Within r2SCAN+rVV10, one Pd atom on free-standing monolayer 1H-MoSe2 with O in place of one Se of the upper face (where it lands from below) (remark: this method missed its lab check) is found to have a height above the sheet's mid-plane of -2.94 Å.
one Au atom on free-standing monolayer 1T-TiS2 with one S vacancy in the upper face (where it lands from above) was studied in r2SCAN+rVV10 (remark: this method missed its lab check), where its height above the sheet's mid-plane equals 1.59 Å.